First-principles data

We ran DFT-HSE06 on a regular Si-Si bond with added S near the interface of SiO2 on Si0.5Ge0.5(001) strained to Si (1.6 Å into the Si0.5Ge0.5 from interface 1) (remark: one site in one model; not checked against measurements) and found that its passivation reaction energy (negative if exothermic) exchanging atoms with orthorhombic S8 (Fermi level at mid-gap of Si0.5Ge0.5) is -0.69 eV and its passivation reaction energy (negative if exothermic) from H2S, releasing H2 (Fermi level at mid-gap of Si0.5Ge0.5) is -0.27 eV.
When O-deficient site (V_O) with added S close to the a-HfO₂/a-In₂O₃ interface (depth in a-In₂O₃ = 2.4 Å, relative to interface 1) is calculated with DFT-HSE06 (remark: one site in one model; a lower structure may be missing; the passivant doesn't stay bonded at the defect; a nearby site is lower; a lower state of another sort isn't counted; includes a wider rearrangement of the stack; not checked against measurements), the passivation energy referenced to crystalline orthorhombic S₈, negative when exothermic, with EF at mid-gap of amorphous In₂O₃ is -3.67 eV and the reaction energy of defect + H₂S → passivated defect + H₂ (negative if exothermic), Fermi level at mid-gap of amorphous In₂O₃ is -3.24 eV.
We ran DFT-HSE06 on a Si dangling bond (backed by two Si and one Ge, a model of the Pb1 centre) with added S near the interface of SiO2 on Si0.75Ge0.25(001) strained to Si (1.0 Å into the Si0.75Ge0.25 from interface 1) (remark: one site in one model; the site was built around H, so may be tight; a lower structure may be missing; the passivant also bonds to other atoms; its rebonding leaves an atom further out short of a bond; its depth differs with its charge; not checked against measurements) and found that its passivation reaction energy (negative if exothermic) exchanging atoms with orthorhombic S8 (Fermi level at mid-gap of Si0.75Ge0.25) is -1.23 eV and its passivation reaction energy (negative if exothermic) from H2S, releasing H2 (Fermi level at mid-gap of Si0.75Ge0.25) is -0.81 eV.